InAl4P5 (Cm) / HSE06@PBE / calculated band gap 1.8 eV
(100)-oriented RhCo surface (No. 12), 4.2 Å thick layer / GGA-PBEsol / calculated band gap 0.0 eV
(001)-oriented NaCl-type ThN surface, 12.8 Å thick layer / GGA-PBEsol / calculated band gap 0.0 eV
HfZrO4 (No. 14) / GGA-PBEsol / calculated band gap 3.6 eV